Simulation summary

Compound	Case	Method	Remark	Carbon-13 contact hyperfine coupling [MHz]	Anisotropic ¹³C HFC A_aniso (A∥ = A_iso + 2A_aniso) [MHz]
4H-SiC	defect pair of F in an interstitial position and a native C interstitial, 4H polytype, charge -2, spin 1/2, about Cs symmetry, nucleus: C with 1 C at 1.45 Å and 3 Si at 1.80 to 1.93 Å, part of the defect and with the most spin, mean of 2 alike	r2SCAN on HSE06 geometries	in a test radical the isotropic part was over 25% off the all-electron value	42.2	29.0